First-principles data

W3MoS8 (Pmm2), Br_S defect (site 1 of 4), on 1 of 16 sublattice sites
functional: PBE+D3(BJ)
lattice parameter a: 3.155 Å
b: 12.21 Å
c-axis length: 5.464 Å
doped-site bond distance d_avg, averaged over the 3 nearest neighbours: 2.635 Å
ΔV/V (per-atom volumes): 0.909 %

Cd6S3Se2Te (Cm)
functional: PBEsol
lattice parameter a: 15.74 Å
b: 4.268 Å
c-axis length: 10.14 Å

fcc Ru, (001) slab, slab thickness = 9.5 Å
functional: PBE
electronic density of states near the Fermi level (within about 0.2 eV): 1.544 states/eV per atom

SnSi3O8 (Cmmm), neutral V_O defect (next to 1 O, 2 Si and 1 Sn), 24-atom host supercell
functional: HSE06@PBE
computed largest spacing between adjacent energy levels near the Fermi level: 4.106 eV
computed energy separation between the highest filled and lowest empty states: 4.106 eV

AlN, neutral V_N defect, 36-atom host supercell
functional: PBEsol
computed largest spacing between adjacent energy levels near the Fermi level: 2.728 eV
computed energy separation between the highest filled and lowest empty states: 0.000 eV
lab value: undoped AlN (wurtzite, P63mc): band gap 6.1 eV (0 K)

TaNbN2 (Pmma), neutral N_i defect, 32-atom host supercell
functional: PBE
maximum host-atom displacement: 0.658 Å

TiVN2 (P4/mmm)
functional: LDA
electronic density of states near the Fermi level (within about 0.2 eV): 0.636 states/eV per atom
average vF: 5.114 10⁵ m/s

ReNCl4 (I4), W_Re defect, on 1 of 4 sublattice sites
functional: r2SCAN+rVV10
cell spin magnetic moment: 1 μB
maximum site-projected spin moment: 0.325 μB

InAl4P3As2 (Cm)
functional: PBE0
computed largest spacing between adjacent energy levels near the Fermi level: 2.669 eV
computed energy separation between the highest filled and lowest empty states: 2.669 eV

LaYTa2O8 (P2)
functional: WC
remark: doubtful: it includes the strain energy of another functional's geometry
heat of formation: -3.3 eV atom⁻¹

LaCu2InO4 (P-1), Hg_In defect, on 1 of 4 sublattice sites
functional: PW91
cell spin magnetic moment: 0.995 μB
maximum site-projected spin moment: 0.150 μB

Ti3Cr2N5 (C2/m)
functional: PBEsol
heat of formation: -1.4 eV atom⁻¹